First-principles data

| Compound | Method | Formation enthalpy [eV/atom] |
|---|---|---|
| β-NaFeO2-type LiGaS₂ | DFT-r2SCAN | -1.19 |